Calculated properties

Calculations on the iridium interstitial (Ir_i) in 4H-SiC (4H polytype, charge +2, spin 1/2, about Cs symmetry, nucleus: Si with 4 C at 1.85 to 1.94 Å, 2.68 Å from the atom with the most spin) with DD-PBE0 on HSE06 geometries (remark: this charge is never the stable one; sensitive to the k-mesh; the isotropic part lacks core polarization) yield a Fermi-contact hyperfine coupling a for silicon-29 of -27.1 MHz and an axial spin-dipolar term b of the ²⁹Si A-tensor (A∥ = a_iso + 2b) of -1.43 MHz.